compound & system & theory & remark & XPS chemical shift of Hf 4f7/2 from the substrate component [eV] \\
\hline
HfO2(-111) (monoclinic, hydroxylated, 2.3 terminal OH nm⁻² + 2.3 bridging OH nm⁻²) & surface Hf atom (bonded to 7 O; 1.8 Å below the adsorbate-free surface's top heavy atom) beside reacted EtCOOH (split into C3H5O2 (on Hf) and H (on O)), coverage 0.76 × 10¹⁴ cm⁻² & HSE06 ΔSCF on r2SCAN+rVV10 geometries & its lab check passed, but had no case like this; other products may be lower; less sure for a transition metal in a compound & 0.18 \\